{"formula": "amorphous indium gallium oxide with an atomic In:Ga ratio of 1:2", "case": "Ga atom (bonded to 5 O; 2.66 Å from the defect) at an O vacancy holding one H (charge +1; as H on metal; the missing O was bonded to 2 Ga; nearest metals Ga at 1.8 Å, Ga at 2.0 Å, Ga at 2.7 Å, In at 3.3 Å and In at 3.6 Å)", "xc": "DFT-r2SCAN", "remark": "such values missed their lab check; a learned potential made the glass", "⁷¹Ga quadrupole coupling constant (C_Q) [MHz]": 16.3, "quadrupolar asymmetry": 0.12}
{"formula": "Si", "case": "oxygen-gold pair (Oᵢ–Au_Si), total magnetic moment 1 μB for q = 0 and 0 μB for q = -1", "xc": "DFT-HSE06", "remark": "from an extrapolated curve; such barriers missed their lab check, and real ones can be far lower", "classical h⁺ capture barrier (CCD curve crossing, q_initial = -1) [eV]": 0.75}